DFT results

Task: estimate the r2SCAN+rVV10 result for a (0001) slab of rhombohedral As2Te2Se in R-3m, #166.
Answer: ionization potential 4.98 eV

Q: What does HSE06 hybrid DFT give for tetragonal AgCuZnSiTe4 in I-4, #82?
A: The calculated minimum direct band gap is 0.99 eV.